Simulation summary

DFT-LDA run on Pd2In3 (P-3m1) finished: average DOS within approximately ±0.4 eV of the Fermi level = 0.276 states/eV per atom